At the r2SCAN level, interstitial N at the coincidence interface of IrAl(110) with O-terminated α-quartz SiO2(0001) (one solute atom per 1.27 nm², matched at 10:6 surface cells, rotated by 0°, SiO2 strained by 1.4% and -0.6%) (remark: not checked against measurements; an idealized interface, with no sites tried inside the SiO2; the partner has distorted; the host has moments that may be an artifact) shows a most negative segregation energy from an interstitial site in bulk IrAl (negative if segregation is favoured) of -3.55 eV.

At the r2SCAN level, an In atom (bonded to 5 O; 3.44 Å from the defect) at an O vacancy holding one H (charge +1; as H on metal; the missing O was bonded to 3 In and 1 Ga; nearest metals Ga at 1.8 Å, In at 2.2 Å, In at 2.5 Å, In at 2.8 Å and In at 3.6 Å) in amorphous InGaZnO_x (In/Ga/Zn molar ratio 10/1/1) (remark: such values missed their lab check, which had only other elements; a learned potential made the glass; the structure isn't a minimum in HSE06) shows a ¹¹⁵In quadrupole coupling C_Q (eQV_zz/h) of 171 MHz and a quadrupole asymmetry parameter η of 0.64.

According to HSE06 on r2SCAN geometries, a Ga atom (bonded to 5 O; 3.70 Å from the defect) at an O vacancy holding one H (charge -1; as H on metal; the missing O was bonded to 3 Ga; nearest metals Ga at 1.7 Å, Ga at 1.7 Å, Ga at 1.7 Å, Ga at 3.5 Å and Ga at 3.7 Å) in amorphous InGaZnO_x (In/Ga/Zn molar ratio 1/4/1) (remark: such values missed their lab check; a learned potential made the glass; metals trap two of the electrons, and in HSE06 such forms are almost never as stable as charge +1) has a ⁷¹Ga QCC (C_Q) of -17.1 MHz.

According to LAK on r2SCAN geometries, an In atom (with a share of the trapped electrons; neighbours O at 2.22, 2.25, 2.29 and 2.44 Å; nearest metal Ga at 2.60 Å; 2.46 Å from the defect) at an O vacancy holding one H (charge -1; as H on metal; the missing O was bonded to 4 In; nearest metals In at 2.2 Å, In at 2.3 Å, In at 2.5 Å, In at 2.6 Å and Ga at 3.5 Å) in amorphous InGaZnO_x (In/Ga/Zn molar ratio 3/1/1) (remark: such values missed their lab check, which had only other elements; a learned potential made the glass; it may ionize in a larger cell; metals trap two of the electrons, and in HSE06 such forms are almost never as stable as charge +1; the sign means little, as η is near 1) has a ¹¹⁵In quadrupole coupling C_Q (eQV_zz/h) of -408 MHz and a quadrupole asymmetry parameter η of 0.84.

According to transition-state theory on RPBE with PBEsol's prefactor, an isolated Zr adatom at the A step of stepped Pd(111) (square microfacet) (remark: the same calculation in r2SCAN+rVV10 missed its lab check on barriers; the adatom is metastable, as it's lower once it enters or rearranges the surface; the slab's magnetism may be an artefact) has a step-down hop rate per path at 25 °C of 7.4e-10 s⁻¹, a step-down hop rate per path at 100 °C of 1.6e-05 s⁻¹, a step-down hop rate per path at 250 °C of 1.3 s⁻¹ and a step-down hop rate per path at 400 °C of 700 s⁻¹.

According to RPBE + harmonic transition-state theory on rescaled r2SCAN geometries and vibrations, interstitial F diffusion in Zr (P63/mmc) (in the slowest direction, nearly isotropic) (remark: not checked against measurements) has a log10 diffusivity (m²/s, T = 100 °C) of -20.8, a log10 diffusivity (m²/s, T = 400 °C) of -14.3, a log10 diffusivity (m²/s, T = 800 °C) of -11.4, a diffusion E_a (local Arrhenius slope, 400 °C) of 1.07 eV and a log10 of the diffusion pre-exponential factor D_0 (m²/s) at 400 °C of -6.4.

At the ωB97M-V//r2SCAN+rVV10 level, SiH3(NiPr2) on aminated monoclinic HfO2(001) bearing 3.8 nm⁻² bridging NH2 and 3.8 nm⁻² bridging OH (coverage 0.95 per nm², intact) (remark: not checked against measurements; the surface is metastable, as it has a lower form) shows a ΔE_ads (negative means binding) of -0.82 eV.

At the r2SCAN+rVV10 level, Au on Mo's site in α-MoO3 (Pnma) shows a shortest Au–O bond length, q = +1 of 1.92 Å, a distance of the Au atom from the lattice site, charge +1 of 0.51 Å, a shortest Au–O bond length, q = 0 of 1.93 Å, a distance of the Au atom from the lattice site, charge 0 of 0.47 Å, a shortest Au–O bond length, q = -1 of 1.92 Å and a distance of the Au atom from the lattice site, charge -1 of 0.31 Å.